Simulation summary

ScBiS₃ (space group P1̄), ordered, space group P1̄, 75% unlike pairs / DFT (r2SCAN) / energy relative to the P21/m ordering: 44.87 meV/atom